TlAs$_{4}$O$_{6}$F (P1, triclinic) / rev-vdW-DF2 / cell volume per atom 19 Å³ per atom
Tl$_{2}$SnF$_{6}$ (P$\bar{3}$m1, trigonal) / hybrid DFT (HSE06) / computed electronic band gap 5.3 eV